Calculated properties

rMS-RPBEl predicts that Au₂SnIn (Fm3̄m, no. 225) has a D(E) averaged from about 0.2 eV below to about 0.2 eV above EF of 0.430 states/eV per atom and a mean magnitude of the group velocity on the Fermi surface of 12.99 10⁵ m/s.

DFT-r2SCAN gives LaCu (R3̄m, no. 166) (in the unit cell of SrCu) a phonon-limited basal-plane resistivity at 300 K of 77.68 micro-ohm cm, an e-ph resistivity at 300 K (I ∥ c) of 189.8 micro-ohm cm, an e-ph coupling constant of 0.574 and a 300 K electron mean free path of 2.670 nm.

DFT (LDA) gives F (R3̄m, no. 166) a lowest optical-branch frequency at the BZ center (negative for an imaginary mode) of 38.32 cm⁻¹.

DFT-r2SCAN predicts that ordered Sn₀.₂₅Ge₁.₇₅C (P3m1, no. 156) (uniaxial strain ∥ [112̄0]: +1%, transverse dimensions constant) (remark: without LO-TO splitting) has a highest Γ-point phonon frequency of 668 cm⁻¹.

DFT-r2SCAN gives Ag₂SiS₃ (Cc, no. 9) (-3% uniaxial strain parallel to [010]) (remark: without LO-TO splitting) a highest Γ-point phonon frequency of 580 cm⁻¹.

vdW-DF-cx gives Pb₂CdSnSe₄ (R3m, no. 160) a computed min. direct gap of 0.275 eV.

DFT-PBEsol predicts that RbLiCaSe₂ (I4̄m2, no. 119) has a bulk modulus K of 18 GPa.

MS-PBEl predicts that TaWMoP₃ (Cm, no. 8) has a D(E) averaged from about 0.2 eV below to about 0.2 eV above EF of 0.482 states/eV per atom.